Simulation summary

BiAl2Sb (I-42d, No. 122), substitutional germanium impurity at the aluminum site / the study of a defect in HSE06 (with r²SCAN's lattice and size correction) / deepest defect energy level above the VBM or below the CBM, whichever is closer (DFT-HSE06) 0.21 eV / HSE06 germanium donor ionization energy 0.21 eV
β-SnS (Cmcm, No. 63), substitutional chlorine impurity at the sulfur site / a hydrogen-like model (on r²SCAN+rVV10's band mass) (remark: a hydrogen-like estimate) / deepest defect energy level above the VBM or below the CBM, whichever is closer (DFT-HSE06) 0.00 eV / HSE06 chlorine donor ionization energy 0.00 eV
CdMg2Se3 (Cc, No. 9), substitutional bromine impurity at the selenium site / a hydrogen-like model (on r²SCAN+rVV10's band mass) (remark: a hydrogen-like estimate) / deepest defect energy level above the VBM or below the CBM, whichever is closer (DFT-HSE06) 0.05 eV / HSE06 donor transition level of the dopant below the conduction-band minimum 0.05 eV
Ti3Pb2O8 (C2/m, No. 12), silicon interstitial defect / the study of a defect in HSE06 (with r²SCAN+rVV10's lattice and size correction) / deepest defect energy level above the VBM or below the CBM, whichever is closer (DFT-HSE06) 0.51 eV